Simulation summary

Calculations on Nb replacing Ga in beta-gallium(III) oxide (gallium site having 6 oxygen neighbours, mean distance 2.00 Å, excess of spin-up over spin-down worth 0 μB at charge +2 and 1 μB at charge +1) with HISS (remark: the host also self-traps holes; such barriers missed their lab check, and real ones can be far lower) yield a hole capture barrier Eb (classical, CCD, initial charge state q = +1) of 1.37 eV and a Marcus barrier height for hole trapping at the defect with charge +1 of 1.12 eV.